DFT results

- gaseous AlCl2(OMe)⁺, doublet, cation of: dichloro(methoxo)aluminium: ωB97X-D3(BJ) zero-point energy 1.146 eV, lowest vibrational frequency in the harmonic approximation 47 1/cm, highest vibrational frequency in the harmonic approximation 3185 1/cm
- gaseous RuBr(CO)4, name: bromotetracarbonylruthenium: ωB97X-D3(BJ) zero-point energy 0.929 eV
- gaseous AlCl3(py)⁻, doublet, anion of: trichloro(pyridine)aluminium: ωB97X-D3(BJ) zero-point energy 2.530 eV
- gaseous La(NH2)3⁻, doublet, anion of: triamidolanthanum: ωB97X-D3(BJ) zero-point energy 1.872 eV